Relaxed structures from a DFT study of these cases:
- a Si dangling bond (backed by two Si and one O) with added H near the interface of Al2O3/SiO2 on Si(001)
- a Si dangling bond (backed by two Si and one O) near the interface of Al2O3/SiO2 on Si(001)

They can include metastable forms and reference structures, such as a clean host or a free molecule. Learned potentials proposed many of the starting structures, and made any amorphous part.

A periodic cell (Al42H5O119Si118, net moment 1 μB), relaxed in r2SCAN:
284
Lattice="10.8885 0 0 0 10.8885 0 -0.3053 0.1939 35.7492" pbc="T T T"
Si 7.086 7.093 0.08
Si 1.053 6.582 0.271
Si 6.61 1.147 0.423
Si 9.247 9.386 0.391
Si 3.603 3.571 0.522
Si 9.832 4.284 0.517
Si 1.996 1.807 0.611
Si 4.309 9.952 0.552
Si 5.471 8.162 1.521
Si 2.69 5.453 1.593
Si 8.165 5.533 1.59
Si -0.001 8.22 1.632
Si 5.442 2.736 1.721
Si 8.149 0.013 1.769
Si 0.147 2.733 1.752
Si 2.867 0.157 2.01
Si 4.1 6.826 2.928
Si 9.584 1.386 3.037
Si 6.828 4.16 2.985
Si 9.531 6.857 3.034
Si 6.787 9.497 3.05
Si 1.374 9.562 3.048
Si 1.414 4.153 3.119
Si 4.239 1.468 3.304
Si 0.021 0.03 4.426
Si 8.208 2.781 4.359
Si -0.001 5.485 4.416
Si 5.456 5.5 4.363
Si 2.758 8.184 4.368
Si 8.174 8.193 4.414
Si 2.789 2.843 4.511
Si 5.538 10.865 4.507
Si 1.381 1.435 5.77
Si 6.898 1.404 5.778
Si 9.537 4.119 5.781
Si 4.139 4.191 5.835
Si 1.378 6.843 5.754
Si 6.806 6.844 5.77
Si 4.099 9.549 5.795
Si 9.521 9.574 5.774
Si 2.762 0.095 7.104
Si 5.514 2.764 7.116
Si 8.173 5.484 7.129
Si -0.02 8.184 7.091
Si 8.217 0.051 7.167
Si 0.029 2.769 7.153
Si 2.745 5.527 7.174
Si 5.459 8.189 7.17
H 2.511 8.453 7.563
Si 1.514 9.435 8.38
Si 4.147 1.409 8.479
Si 9.616 1.357 8.521
Si 1.407 4.127 8.527
Si 6.854 4.105 8.497
Si 9.559 6.828 8.497
Si 6.854 9.552 8.515
Si 4.115 6.837 8.565
Si 8.24 2.759 9.823
Si 0.097 10.838 9.842
Si 2.814 2.767 9.86
Si 5.476 5.437 9.871
Si 0.046 5.503 9.889
Si 8.233 8.188 9.882
Si 5.453 10.892 9.853
Si 2.777 8.171 9.965
Si 1.483 1.32 11.144
Si 6.837 1.409 11.118
Si 9.569 4.118 11.211
Si 6.837 6.812 11.198
Si 4.119 4.134 11.299
Si 1.393 6.851 11.325
Si 4.12 9.54 11.295
Si 9.658 9.491 11.266
Si 8.234 0.074 12.412
Si 0.133 2.715 12.42
Si 5.533 2.732 12.559
Si 8.166 5.469 12.577
Si 5.491 8.13 12.603
Si 2.749 10.899 12.643
Si 2.74 5.5 12.705
Si 0.09 8.164 12.797
Si 9.623 1.416 13.721
Si 6.896 9.615 13.752
Si 4.148 1.403 13.899
Si 1.303 4.056 13.944
Si 6.876 4.059 13.976
Si 9.508 6.708 14.053
Si 4.173 6.815 14.113
Si 1.478 9.611 14.204
Si 8.673 3.039 15.104
Si 8.394 8.497 15.116
Si 5.439 10.799 15.132
Si 2.933 2.932 15.189
Si 10.354 4.829 15.238
Si 5.258 5.086 15.349
Si 10.578 10.811 15.256
O 9.617 9.511 15.438
Si 3.224 8.528 15.458
O 4.03 4.054 15.633
O 4.422 9.612 15.62
H 6.087 0.506 16.328
O 8.29 2.202 16.485
O 2.329 2.337 16.586
H -0.133 5.126 16.643
O 7.688 8.339 16.594
O 10.454 0.662 16.719
O 5.821 5.358 16.848
O 2.964 8.149 17.051
Si 9.195 1.328 17.525
O 7.895 6.241 18.076
Si 8.081 7.826 18.051
Si 2.57 2.367 18.174
O 3.856 10.399 18.241
Si 6.516 5.412 18.291
O 8.332 0.269 18.371
Si 3.277 8.898 18.45
O 9.815 2.437 18.53
O 4.144 2.005 18.554
O 9.579 8.077 18.615
O 2.288 3.827 18.842
O 1.62 1.277 18.89
O 6.946 4.006 18.968
O 7.081 8.645 19.158
O 1.848 9.034 19.23
Si 4.336 0.598 19.323
O 5.672 6.145 19.413
O 4.213 8.275 19.565
Al 7.606 10.354 19.71
O 5.843 0.237 19.906
Si 9.94 2.717 20.09
Al 5.744 7.715 20.074
Si 9.682 8.017 20.245
O 0.088 3.92 20.299
Si 1.705 4.038 20.346
Al 1.533 1.021 20.588
Si 7.061 3.796 20.569
O 9.179 9.54 20.631
O 3.486 0.69 20.755
O 10.542 1.332 20.841
O 8.523 3.074 20.767
Si 1.557 8.775 20.77
O 2.148 5.43 20.938
O 8.916 6.793 20.875
O 0.266 7.868 20.854
O 5.887 2.815 21.039
O 2.146 2.673 21.24
O 7.804 0.455 21.322
Al 6.25 1.186 21.432
O 1.365 10.268 21.49
O 7.151 5.046 21.626
Al 9.497 10.962 21.663
O 6.066 7.952 21.764
O 2.525 8.159 21.934
Al 8.799 5.627 22.148
Al 3.551 1.928 22.232
Al 2.846 6.39 22.168
O 4.468 5.83 22.495
O 5.147 1.159 22.797
O 9.858 4.521 22.884
Al 6.255 5.969 23.033
Al 2.346 9.924 23.054
Al 5.567 8.629 23.252
O 10.023 10.845 23.267
O 2.584 0.825 23.369
O 3.354 3.164 23.545
O 8.062 6.442 23.544
O 4.045 9.545 23.523
O 2.323 5.829 23.775
Al 4.007 4.77 23.921
O 5.877 4.547 24.052
O 6.402 9.995 24.09
O 0.499 2.471 24.242
Al 4.934 11.001 24.174
O 5.794 7.272 24.299
Al 10.107 3.744 24.373
Al 10.191 1.156 24.481
Al 2.201 2.192 24.517
O -0.152 7.533 24.451
O 1.664 9.426 24.614
Al 1.03 6.285 24.837
Al 9.006 7.206 24.789
O 8.955 2.353 24.885
O 8.834 8.947 25.03
Al -0.143 9.274 25.216
O -0.066 4.97 25.42
Al 7.325 9.621 25.549
O -0.107 0.165 25.735
O 4.097 4.725 25.7
Al 3.134 9.395 25.68
Al 5.936 4.258 25.786
O 4.161 10.951 25.754
O 3.749 7.771 25.917
O 5.78 2.319 25.967
Al 5.391 7.198 26.022
Al 7.635 2.133 26.204
O 2.666 2.184 26.223
O 7.696 0.239 26.313
O 7.62 3.935 26.355
O 1.479 6.566 26.527
O 8.857 6.751 26.517
O 6.233 8.671 26.631
O 6.287 5.851 26.723
Al 4.329 1.721 26.829
O -0.149 9.069 27.035
Al 3.331 4.701 27.25
Al 0.276 5.355 27.207
Al 7.983 5.387 27.315
O 2.491 9.218 27.335
Al 2.62 7.451 27.544
Al 0.179 10.986 27.471
O 1.649 4.231 27.564
O -0.061 2.076 27.698
Al 9.603 7.934 27.732
O 9.652 4.521 27.82
Al 1.659 2.42 27.879
O 8.101 1.917 27.955
O 4.19 3.324 27.995
O 3.9 6.213 27.959
O 1.77 0.585 28.075
Al 8.122 10.974 28.061
O 8.184 8.905 28.241
O 4.37 0.714 28.412
Al 9.464 2.867 28.428
Al 6.404 8.759 28.437
O 10.572 6.626 28.498
Al 3.04 10.364 28.501
O 9.778 10.855 28.709
O 4.643 9.035 28.891
O 6.676 10.721 29.008
O 8.082 5.758 29.33
O 6.03 7.127 29.42
O 2.312 7.244 29.415
Si 5.477 0.707 29.717
O 2.264 2.728 29.686
Al 9.899 5.3 29.668
Al 4.129 6.727 29.689
Al 4.042 3.271 29.769
O 9.354 3.551 30.051
O 5.368 2.216 30.229
O 0.801 4.839 30.239
O 2.837 9.888 30.207
O 4.098 5.019 30.437
Si 9.949 10.753 30.357
Si 7.107 6.468 30.459
Si 4.321 9.243 30.524
O 0.563 0.184 30.686
Al 1.219 6.712 30.735
O 9.686 9.209 30.695
O 8.924 0.917 30.936
Si 1.379 3.44 30.942
O 10.247 6.632 31.006
O 5.15 10.563 30.951
O 4.34 7.817 31.181
O 7.843 7.65 31.277
Al 9.428 2.503 31.475
Al 1.701 10.136 31.51
Si 9.394 7.91 31.576
O 0.259 2.675 31.746
O 6.584 5.584 31.72
O 2.695 3.616 31.942
O 1.183 8.451 31.935
Si 3.369 5.093 31.994
O 2.225 6.162 32.033
O 8.291 2.891 32.66
O 2.606 10.955 32.712
O 4.456 5.334 33.127
O 9.811 8.072 33.133
Si 6.045 5.556 33.288
Si 0.499 8.385 33.449
O 0.631 9.907 33.975
Si 7.73 3.123 34.104
O 6.606 4.282 34.065
Si 2.005 10.79 34.178
O 6.329 6.803 34.303
O 1.131 7.375 34.53
O 7.02 1.845 34.8
H 3.638 3.97 34.846
O 1.57 1.293 34.868
O 8.954 3.614 35.031
H 9.458 10.323 34.976
O 2.996 9.842 35.051
O 7.875 8.463 35.557
O 5.155 0.268 35.708
O 10.547 5.609 35.658

A periodic cell (Al42H5O119Si118, net moment 1 μB), relaxed in r2SCAN:
284
Lattice="10.8885 0 0 0 10.8885 0 -0.3053 0.1939 35.7492" pbc="T T T"
Si 7.102 7.089 0.081
Si 1.065 6.576 0.269
Si 6.619 1.14 0.419
Si 9.259 9.383 0.397
Si 3.613 3.564 0.524
Si 9.844 4.28 0.517
Si 4.322 9.947 0.549
Si 2.007 1.801 0.615
Si 5.49 8.162 1.523
Si 2.7 5.447 1.595
Si 8.18 5.529 1.592
Si 0.017 8.216 1.632
Si 5.454 2.728 1.718
Si 0.158 2.733 1.757
Si 8.153 10.897 1.773
Si 2.883 0.15 2.009
Si 4.117 6.821 2.921
Si 9.592 1.382 3.034
Si 6.842 4.151 2.98
Si 9.546 6.859 3.034
Si 1.393 9.557 3.049
Si 1.423 4.154 3.13
Si 6.797 9.497 3.066
Si 4.246 1.467 3.305
Si 0.032 0.025 4.415
Si 8.221 2.777 4.359
Si 0.009 5.493 4.429
Si 5.472 5.492 4.351
Si 2.785 8.179 4.365
Si 8.199 8.194 4.423
Si 2.792 2.83 4.517
Si 5.539 10.87 4.519
Si 1.39 1.405 5.774
Si 6.916 1.396 5.783
Si 9.553 4.112 5.784
Si 4.154 4.183 5.822
Si 1.415 6.842 5.759
Si 6.829 6.827 5.755
Si 4.119 9.534 5.811
Si 9.57 9.559 5.782
Si 2.752 0.052 7.132
Si 5.534 2.776 7.111
Si 8.195 5.486 7.128
Si 0.063 8.203 7.124
Si 8.255 0.047 7.161
Si 0.045 2.76 7.15
Si 2.767 5.515 7.169
Si 5.504 8.179 7.161
Si 9.602 1.387 8.528
Si 4.117 1.461 8.453
Si 1.406 4.134 8.523
Si 6.844 4.136 8.498
Si 9.592 6.831 8.486
Si 4.117 6.86 8.544
Si 6.922 9.524 8.503
Si 1.419 9.555 8.499
H 4.437 9.995 8.715
Si 8.209 2.771 9.819
Si 5.37 10.788 9.777
Si 2.8 2.787 9.867
Si 0.038 5.493 9.887
Si 5.454 5.464 9.872
Si 2.743 8.202 9.91
Si 8.269 8.177 9.886
Si 0.063 10.877 9.867
Si 6.799 1.4 11.087
Si 1.47 1.341 11.159
Si 9.551 4.117 11.211
Si 6.832 6.825 11.194
Si 4.103 4.153 11.3
Si 1.387 6.86 11.298
Si 4.082 9.506 11.324
Si 9.643 9.506 11.283
Si 8.191 0.068 12.401
Si 0.118 2.726 12.431
Si 5.508 2.727 12.539
Si 8.149 5.469 12.572
Si 5.477 8.125 12.616
Si 2.728 10.898 12.649
Si 2.718 5.515 12.703
Si 0.083 8.167 12.79
Si 9.591 1.417 13.709
Si 6.869 9.622 13.763
Si 4.126 1.41 13.894
Si 1.281 4.07 13.952
Si 6.854 4.054 13.963
Si 9.49 6.715 14.044
Si 4.159 6.814 14.121
Si 1.457 9.613 14.207
Si 8.651 3.041 15.099
Si 8.376 8.5 15.114
Si 5.415 10.811 15.136
Si 2.913 2.938 15.188
Si 10.326 4.837 15.24
Si 10.553 10.814 15.247
Si 5.243 5.079 15.347
O 9.598 9.512 15.445
Si 3.207 8.533 15.46
O 4.014 4.052 15.641
O 4.394 9.628 15.623
H 6.059 0.521 16.332
O 8.269 2.21 16.485
O 2.315 2.333 16.584
H 10.717 5.138 16.646
O 7.673 8.331 16.592
O 10.436 0.674 16.706
O 5.825 5.345 16.841
O 2.954 8.146 17.053
Si 9.179 1.334 17.521
Si 8.074 7.822 18.049
O 7.892 6.236 18.075
Si 2.56 2.363 18.172
O 3.85 10.395 18.244
Si 6.513 5.405 18.287
O 8.32 0.27 18.366
O 9.804 2.437 18.528
Si 3.27 8.895 18.452
O 4.135 2.002 18.551
O 9.572 8.075 18.612
O 2.28 3.823 18.841
O 1.612 1.273 18.889
O 6.943 4.002 18.967
O 7.075 8.642 19.157
O 1.841 9.033 19.232
Si 4.329 0.596 19.322
O 5.666 6.141 19.404
O 4.205 8.268 19.566
Al 7.6 10.352 19.707
O 5.837 0.237 19.904
Si 9.933 2.714 20.089
Al 5.738 7.709 20.071
Si 9.676 8.015 20.242
O 0.081 3.916 20.298
Si 1.699 4.035 20.346
Al 1.527 1.018 20.588
Si 7.056 3.794 20.569
O 9.173 9.539 20.628
O 3.481 0.689 20.754
O 10.536 1.329 20.838
O 8.517 3.071 20.77
Si 1.55 8.773 20.772
O 2.142 5.427 20.938
O 8.911 6.79 20.872
O 0.259 7.866 20.854
O 5.88 2.814 21.038
O 2.139 2.67 21.24
O 7.798 0.453 21.319
Al 6.245 1.185 21.429
O 1.36 10.266 21.492
O 7.148 5.044 21.624
Al 9.491 10.96 21.661
O 6.062 7.943 21.762
O 2.519 8.155 21.935
Al 8.796 5.625 22.146
Al 3.547 1.926 22.23
Al 2.842 6.387 22.166
O 4.465 5.826 22.492
O 5.144 1.158 22.795
O 9.855 4.52 22.884
Al 6.252 5.969 23.029
Al 2.344 9.922 23.053
Al 5.566 8.626 23.248
O 10.018 10.844 23.265
O 2.582 0.823 23.37
O 3.352 3.162 23.544
O 8.061 6.442 23.542
O 4.045 9.543 23.517
O 2.322 5.826 23.775
Al 4.006 4.768 23.92
O 5.877 4.547 24.049
O 6.401 9.992 24.087
O 0.498 2.469 24.241
Al 4.932 10.998 24.171
O 5.791 7.271 24.297
Al 10.107 3.742 24.372
Al 10.19 1.153 24.48
Al 2.2 2.19 24.517
O -0.152 7.53 24.451
O 1.665 9.423 24.615
Al 1.03 6.282 24.837
Al 9.005 7.204 24.787
O 8.954 2.351 24.884
O 8.834 8.944 25.029
Al -0.143 9.271 25.216
O -0.065 4.967 25.419
Al 7.324 9.619 25.546
O -0.107 0.162 25.734
O 4.098 4.722 25.699
Al 3.133 9.393 25.681
Al 5.936 4.256 25.784
O 4.161 10.947 25.752
O 3.749 7.77 25.918
O 5.78 2.316 25.965
Al 5.391 7.196 26.021
Al 7.635 2.13 26.203
O 2.667 2.181 26.222
O 7.697 0.236 26.312
O 7.619 3.932 26.354
O 1.481 6.563 26.526
O 8.858 6.748 26.515
O 6.235 8.668 26.63
O 6.287 5.849 26.721
Al 4.33 1.718 26.827
O -0.149 9.066 27.035
Al 3.332 4.698 27.249
Al 0.277 5.351 27.205
Al 7.984 5.384 27.314
O 2.491 9.214 27.337
Al 2.622 7.448 27.544
Al 0.18 10.984 27.47
O 1.65 4.228 27.563
O -0.06 2.073 27.697
Al 9.605 7.93 27.731
O 9.653 4.518 27.818
Al 1.661 2.417 27.878
O 8.103 1.915 27.953
O 4.192 3.321 27.993
O 3.902 6.21 27.959
O 1.771 0.582 28.075
Al 8.124 10.971 28.06
O 8.187 8.901 28.241
O 4.372 0.711 28.41
Al 9.466 2.864 28.426
Al 6.407 8.755 28.436
O 10.574 6.622 28.496
Al 3.041 10.362 28.501
O 9.78 10.852 28.709
O 4.646 9.031 28.89
O 6.679 10.717 29.007
O 8.086 5.754 29.33
O 6.034 7.123 29.421
O 2.316 7.241 29.415
Si 5.48 0.704 29.715
O 2.268 2.725 29.685
Al 9.903 5.297 29.667
Al 4.133 6.725 29.687
Al 4.046 3.269 29.768
O 9.36 3.548 30.049
O 5.372 2.213 30.227
O 0.806 4.837 30.239
O 2.841 9.886 30.207
O 4.104 5.017 30.436
Si 9.952 10.751 30.357
Si 7.111 6.465 30.459
Si 4.325 9.24 30.523
O 0.566 0.181 30.685
Al 1.224 6.707 30.734
O 9.689 9.207 30.697
O 8.929 0.915 30.937
Si 1.384 3.438 30.941
O 10.252 6.629 31.005
O 5.154 10.56 30.95
O 4.343 7.814 31.181
O 7.848 7.646 31.278
Al 9.434 2.501 31.474
Al 1.705 10.133 31.51
Si 9.399 7.907 31.577
O 0.265 2.673 31.746
O 6.589 5.581 31.721
O 2.702 3.613 31.94
O 1.189 8.448 31.935
Si 3.376 5.091 31.994
O 2.232 6.158 32.032
O 8.3 2.893 32.66
O 2.607 10.951 32.714
O 4.462 5.331 33.127
O 9.818 8.066 33.133
Si 6.052 5.553 33.29
Si 0.507 8.379 33.449
O 0.637 9.899 33.981
Si 7.739 3.121 34.105
O 6.613 4.278 34.067
Si 2.01 10.783 34.181
O 6.339 6.798 34.306
O 1.142 7.367 34.527
O 7.032 1.84 34.798
H 3.645 3.965 34.847
O 1.575 1.285 34.874
O 8.962 3.61 35.034
H 9.467 10.327 34.986
O 3.005 9.835 35.052
O 7.894 8.456 35.557
O 5.166 0.261 35.7
O 10.559 5.603 35.657

A periodic cell (Al42H5O119Si118, net moment 1 μB), relaxed in r2SCAN:
284
Lattice="10.8885 0 0 0 10.8885 0 -0.3053 0.1939 35.7492" pbc="T T T"
Si 7.081 7.103 0.075
Si 1.045 6.594 0.262
Si 6.598 1.155 0.416
Si 9.236 9.399 0.391
Si 3.594 3.578 0.519
Si 9.826 4.297 0.507
Si 4.296 9.963 0.54
Si 1.984 1.818 0.61
Si 5.457 8.173 1.506
Si 2.681 5.468 1.58
Si 8.159 5.541 1.585
Si -0.008 8.23 1.625
Si 5.435 2.744 1.716
Si 8.13 0.023 1.769
Si 0.137 2.753 1.752
Si 2.858 0.165 2.003
Si 4.096 6.832 2.916
Si 9.57 1.401 3.028
Si 6.821 4.168 2.981
Si 9.518 6.875 3.027
Si 6.752 9.514 3.043
Si 1.364 9.573 3.041
Si 1.399 4.189 3.111
Si 4.221 1.484 3.297
Si 2.756 8.188 4.35
Si 0.01 0.043 4.409
Si 8.2 2.791 4.359
Si -0.016 5.512 4.423
Si 5.451 5.508 4.359
Si 8.147 8.211 4.39
Si 2.774 2.872 4.487
Si 5.512 10.884 4.513
Si 1.38 1.452 5.737
Si 9.505 9.579 5.74
Si 6.891 1.408 5.779
Si 9.536 4.128 5.782
Si 4.138 4.19 5.827
Si 6.811 6.848 5.76
Si 1.397 6.853 5.753
Si 4.092 9.53 5.793
Si 2.754 0.107 7.063
Si 0.029 2.77 7.146
Si 5.506 2.765 7.12
Si 8.176 5.495 7.131
Si -0.03 8.198 7.051
Si 8.219 0.055 7.16
Si 2.742 5.518 7.166
Si 5.473 8.195 7.161
Si 1.135 9.817 8.228
Si 4.134 1.402 8.476
Si 9.566 1.411 8.52
Si 1.4 4.13 8.524
Si 6.841 4.122 8.5
Si 4.163 6.793 8.53
Si 9.568 6.845 8.493
Si 6.855 9.562 8.513
H 2.078 8.872 9.169
Si 8.211 2.795 9.822
Si 5.454 10.898 9.848
Si 2.809 2.771 9.856
Si 5.48 5.435 9.883
Si 0.042 5.507 9.884
Si 8.234 8.198 9.88
Si 0.004 10.937 9.877
Si 2.99 7.964 10.132
Si 6.832 1.418 11.118
Si 1.479 1.342 11.154
Si 9.565 4.127 11.216
Si 6.839 6.821 11.203
Si 4.112 4.135 11.304
Si 4.175 9.546 11.334
Si 9.641 9.502 11.278
Si 1.393 6.803 11.359
Si 8.221 0.079 12.421
Si 0.133 2.728 12.434
Si 5.533 2.734 12.558
Si 8.168 5.473 12.579
Si 5.521 8.134 12.642
Si 2.746 10.894 12.63
Si 2.733 5.474 12.739
Si 0.1 8.175 12.789
Si 9.618 1.419 13.725
Si 6.916 9.624 13.789
Si 4.148 1.396 13.89
Si 1.297 4.039 13.98
Si 6.874 4.063 13.979
Si 9.517 6.713 14.048
Si 4.175 6.811 14.126
Si 1.483 9.618 14.199
Si 8.669 3.042 15.109
Si 8.425 8.503 15.13
Si 5.435 10.802 15.143
Si 2.936 2.911 15.198
Si 10.347 4.834 15.252
Si 10.587 10.82 15.259
Si 5.255 5.078 15.359
Si 3.221 8.53 15.458
O 9.656 9.501 15.467
O 4.034 4.036 15.635
O 4.417 9.615 15.627
H 6.061 0.527 16.342
O 8.287 2.207 16.493
O 2.347 2.309 16.597
O 7.708 8.329 16.599
O 10.459 0.679 16.719
H 10.732 5.144 16.658
O 5.816 5.348 16.86
O 2.946 8.154 17.048
Si 9.197 1.333 17.529
O 7.898 6.23 18.08
Si 8.091 7.815 18.058
Si 2.577 2.356 18.185
O 3.857 10.395 18.249
Si 6.518 5.404 18.3
O 8.338 0.269 18.375
Si 3.271 8.896 18.449
O 9.817 2.438 18.538
O 4.15 2 18.575
O 9.588 8.063 18.625
O 2.289 3.819 18.845
O 1.624 1.268 18.9
O 6.947 3.998 18.977
O 7.089 8.64 19.158
O 1.846 9.035 19.237
Si 4.339 0.588 19.335
O 5.683 6.14 19.426
O 4.21 8.258 19.552
Al 7.613 10.349 19.712
O 5.847 0.226 19.915
Si 9.945 2.715 20.099
Al 5.744 7.717 20.072
O 0.094 3.916 20.308
Si 9.688 8.009 20.254
Si 1.712 4.033 20.35
Al 1.536 1.015 20.598
Si 7.064 3.789 20.578
O 9.188 9.535 20.634
O 3.488 0.677 20.766
O 10.546 1.329 20.848
O 8.528 3.073 20.777
Si 1.559 8.77 20.777
O 2.159 5.424 20.941
O 8.918 6.789 20.885
O 0.272 7.858 20.865
O 5.892 2.806 21.05
O 2.154 2.668 21.244
O 7.811 0.451 21.324
Al 6.254 1.176 21.439
O 1.362 10.261 21.499
O 7.153 5.039 21.636
Al 9.502 10.957 21.667
O 6.06 7.974 21.758
O 2.534 8.156 21.937
Al 3.555 1.922 22.238
Al 8.802 5.62 22.155
Al 2.853 6.387 22.171
O 4.475 5.827 22.503
O 5.15 1.152 22.804
O 9.863 4.517 22.89
Al 6.26 5.956 23.045
Al 2.346 9.921 23.06
Al 5.567 8.627 23.255
O 10.023 10.84 23.273
O 2.584 0.821 23.374
O 4.043 9.539 23.544
O 3.356 3.159 23.551
O 8.064 6.434 23.551
O 2.325 5.825 23.777
Al 4.007 4.765 23.927
O 5.878 4.537 24.06
O 6.404 9.991 24.094
O 0.5 2.466 24.247
Al 4.938 10.998 24.184
O 5.798 7.268 24.3
Al 10.11 3.74 24.378
Al 10.191 1.152 24.485
Al 2.202 2.187 24.522
O -0.15 7.528 24.455
O 1.663 9.421 24.618
Al 1.032 6.28 24.84
Al 9.008 7.202 24.794
O 8.956 2.35 24.889
O 8.836 8.942 25.035
Al -0.141 9.27 25.221
O -0.064 4.966 25.424
Al 7.327 9.617 25.552
O -0.107 0.161 25.74
O 4.097 4.721 25.706
Al 3.138 9.39 25.677
Al 5.934 4.253 25.795
O 4.163 10.95 25.762
O 3.75 7.765 25.919
O 5.78 2.316 25.972
Al 5.393 7.194 26.024
Al 7.635 2.13 26.206
O 2.666 2.182 26.228
O 7.696 0.236 26.315
O 7.619 3.932 26.36
O 1.481 6.562 26.529
O 8.858 6.748 26.522
O 6.232 8.668 26.633
O 6.286 5.847 26.727
Al 4.329 1.718 26.834
O -0.148 9.065 27.04
Al 0.277 5.352 27.211
Al 3.329 4.698 27.254
Al 7.983 5.384 27.319
O 2.494 9.215 27.334
Al 2.622 7.449 27.545
Al 0.18 10.983 27.475
O 1.648 4.228 27.57
O -0.061 2.073 27.702
Al 9.603 7.931 27.737
O 9.652 4.519 27.823
Al 1.659 2.417 27.884
O 8.1 1.915 27.957
O 4.191 3.322 27.999
O 3.9 6.209 27.963
O 1.771 0.581 28.078
Al 8.12 10.972 28.062
O 8.183 8.902 28.242
O 4.37 0.713 28.417
Al 9.464 2.864 28.429
Al 6.403 8.756 28.439
O 10.573 6.623 28.502
Al 3.042 10.36 28.501
O 9.774 10.853 28.709
O 4.642 9.035 28.892
O 6.676 10.718 29.011
O 8.081 5.755 29.331
O 6.028 7.124 29.419
O 2.311 7.244 29.415
Si 5.477 0.705 29.721
O 2.265 2.726 29.693
Al 9.898 5.296 29.671
Al 4.126 6.724 29.691
Al 4.043 3.269 29.773
O 9.352 3.548 30.052
O 5.368 2.214 30.234
O 0.799 4.836 30.242
O 2.838 9.888 30.208
O 4.094 5.016 30.441
Si 9.945 10.751 30.355
Si 7.105 6.467 30.458
Si 4.321 9.241 30.525
O 0.56 0.186 30.677
Al 1.215 6.711 30.732
O 9.685 9.206 30.69
O 8.921 0.913 30.939
Si 1.376 3.438 30.947
O 10.245 6.63 31.008
O 5.151 10.56 30.955
O 4.34 7.814 31.182
O 7.84 7.65 31.275
Al 9.424 2.5 31.476
Al 1.699 10.143 31.506
Si 9.391 7.91 31.574
O 0.255 2.672 31.749
O 6.579 5.585 31.719
O 1.18 8.46 31.933
O 2.687 3.619 31.951
Si 3.363 5.096 31.997
O 2.222 6.167 32.031
O 8.284 2.895 32.655
O 2.591 10.975 32.708
O 4.451 5.34 33.128
O 9.806 8.077 33.13
Si 6.041 5.561 33.287
Si 0.493 8.397 33.444
O 0.615 9.921 33.967
Si 7.725 3.128 34.1
O 6.6 4.287 34.065
Si 1.987 10.807 34.172
O 6.327 6.809 34.299
O 1.128 7.39 34.524
O 7.015 1.85 34.795
H 3.627 3.972 34.842
O 1.55 1.308 34.866
O 8.95 3.621 35.025
O 2.979 9.858 35.043
H 9.445 10.342 34.981
O 10.539 5.622 35.647
O 7.87 8.472 35.554
O 5.142 0.279 35.697
